Computed values

HSE06 predicts that stannic oxide in P2/m, monoclinic has a ΔHf of -1.5 eV atom⁻¹. Experimentally, SnO2 (P42/mnm) has a formation enthalpy of -577.6 kJ/mol (298 K).

r²SCANh predicts that ZnBe2O3 in Cmcm, orthorhombic has a ΔHf of -2.4 eV atom⁻¹.

r²SCAN+U predicts that Li3Co2(PO4)(P2O7) in P1, triclinic has a ΔHf of -2.3 eV atom⁻¹.

r²SCAN predicts that KBaZn2P2 in P63/mmc, hexagonal (ISPIN = 1) has a ΔHf of -0.7 eV atom⁻¹.